Calculated properties

Formula & Theory & Remark & log₁₀ of the forward rate constant k$_f$ (s⁻¹) at 200 °C & log₁₀ of the forward rate constant k$_f$ (s⁻¹) at 300 °C & log₁₀ of the forward rate constant k$_f$ (s⁻¹) at 400 °C & log10 of the reverse rate coefficient in s⁻¹ per surface site at 300 °C, for unit coverages of the reacting species \\
\hline
the reaction cyclo[C(CH2CH3)CH2CH2CH2CH2CH2]* → cyclo[C(CH2CH3)CH2CH2CH2CH2CH]* + H* on Ru(10-15) & harmonic transition-state theory on optB88-vdW//rev-vdW-DF2 & the same calculation in rev-vdW-DF2 missed its lab check on barriers & 11.2 & 11.6 & 11.8 & 5.1 \\